{"compound": "Sc5Si2Bi2", "space_group": "Cmce", "method": "r²SCAN", "6p orbital population per Bi atom (occupied states)": 4.0, "DOS-weighted average of E − EF over occupied Bi 6p states [eV]": -2.88}